Simulation summary

Within EAM (force field), Mg2Co (P6222) (remark: doubtful: it relaxed to a cell whose proportions differ from the given one's by over 8%) is found to have an elastic stiffness coefficient c44 of 16.12 GPa, a Hill-averaged Poisson ratio of 0.366, a polycrystalline longitudinal sound velocity of 5.450 km s⁻¹, a polycrystalline transverse sound velocity of 2.506 km s⁻¹ and a Debye temperature from elastic wave velocities of 314.4 K.
Within MACE-MPA-0 (machine-learned potential), Mg2SiGeO6 (R3) is found to have an elastic stiffness coefficient c44 of 85.19 GPa, a Hill-averaged Poisson ratio of 0.250, a polycrystalline longitudinal sound velocity of 8.613 km s⁻¹, a polycrystalline transverse sound velocity of 4.975 km s⁻¹ and a Debye temperature from elastic wave velocities of 775.0 K.
Within DFT (PBEsol), InGaAlSb3 (P3m1) is found to have an elastic stiffness coefficient c44 of 22.91 GPa, a Hill-averaged Poisson ratio of 0.278, an empirical Vickers hardness estimate of 3.807 GPa, a polycrystalline longitudinal sound velocity of 3.981 km s⁻¹, a polycrystalline transverse sound velocity of 2.206 km s⁻¹ and a Debye temperature from elastic wave velocities of 233.4 K.
Sn3Si5 (R3m) was studied in PET-OMAD-S (machine-learned potential), where its elastic stiffness coefficient c44 equals 24.85 GPa.
Within SevenNet-l3i5 (machine-learned potential), MnRu3B2C2 (P-6m2) is found to have an elastic stiffness coefficient c44 of 36.04 GPa.
Within Stillinger-Weber (force field), 6H-ZnS (P63mc) (started as P63mc (form 1)) is found to have an elastic stiffness coefficient c44 of 20.59 GPa.
ScBi2FeO6 (R3) was studied in PET-OMat-S (machine-learned potential), where its elastic stiffness coefficient c44 equals 44.53 GPa, its Hill-averaged Poisson ratio equals 0.297, its polycrystalline longitudinal sound velocity equals 4.703 km s⁻¹, its polycrystalline transverse sound velocity equals 2.525 km s⁻¹ and its Debye temperature from elastic wave velocities equals 352.8 K.
Within PET-OMat-S (machine-learned potential), Co2Ag2AlAs (P3m1) is found to have an elastic stiffness coefficient c44 of 27.42 GPa.